Computed values

an O vacancy with added N near the interface of amorphous HfO2 on amorphous SiO2, 0.8 Å into the amorphous SiO2 from interface 1; TASK (remark: one site in one model; shallow levels aren't counted); stable defect charge at E_F − E_V = 0, with E_V that of a-HfO2: 1 e; stable charge state with the Fermi level at the conduction band minimum of a-HfO2: -1 e